| Formula | Space group | System | Theory | Result |
|---|---|---|---|---|
| NbSnS4 | P2/m | sheet, 3 layers | optB88-vdW | energy of cleavage 0.41 J/m^2 |
| InAlPAs | R3m | neutral As-on-In antisite, 28-atom cell | HSE06@PBE | computed width of the largest electronic gap close to EF 0.986 eV; computed E_LUMO − E_HOMO 0.986 eV |